{"formula": "YGa", "sg": "Cmcm", "case": "+1% uniaxial strain along [100]", "xc": "r2SCAN", "average DOS within approximately ±0.2 eV of the Fermi level [states/eV per atom]": 0.732, "average Fermi velocity [10⁵ m/s]": 3.141, "energy relative to the unstrained structure [meV per atom]": 0.730, "longitudinal stress in uniaxial tension (+) or compression (−) [GPa]": 0.929}
{"formula": "tetragonal Ni1 Sn3 Sr1", "sg": "#107", "xc": "HSE06", "average DOS within approximately ±0.2 eV of the Fermi level [states/eV per atom]": 0.267}
{"formula": "orthorhombic C1 Hf3 N2 Nb1", "sg": "#44", "case": "under uniaxial strain of +1% in the [001] direction", "xc": "optB88-vdW", "average DOS within approximately ±0.2 eV of the Fermi level [states/eV per atom]": 0.439}
{"formula": "cubic Au7 Ge1", "sg": "#225", "xc": "AM05", "remark": "doubtful", "average DOS within approximately ±0.2 eV of the Fermi level [states/eV per atom]": 0.314}
{"formula": "orthorhombic Al2 Ni3 Rh3", "sg": "#47", "xc": "HSE06", "average DOS within approximately ±0.2 eV of the Fermi level [states/eV per atom]": 0.122, "spin polarisation in the vicinity of the Fermi level [%]": 12.38, "maximum local spin moment [μB]": 1.266}
{"formula": "tetragonal Au2 Nb2 Ta1", "sg": "#139", "case": "keeping the Nb2VAu2 lattice", "xc": "PBEsol", "average DOS within approximately ±0.2 eV of the Fermi level [states/eV per atom]": 0.660, "modulus of rigidity (Hill average) [GPa]": 82.09, "E_Hill [GPa]": 222.2, "C11 [GPa]": 325.3, "C12 [GPa]": 240.3, "C13 [GPa]": 200.2}
{"formula": "cubic Cu1 Zr3", "sg": "#221", "xc": "PBEsol", "average DOS within approximately ±0.2 eV of the Fermi level [states/eV per atom]": 1.226, "average Fermi velocity [10⁵ m/s]": 2.986}
{"formula": "tetragonal Mn3 Ta1 Zr2", "sg": "#123", "xc": "PBEsol+SOC", "average DOS within approximately ±0.2 eV of the Fermi level [states/eV per atom]": 0.992, "maximum local spin moment [μB]": 0.002}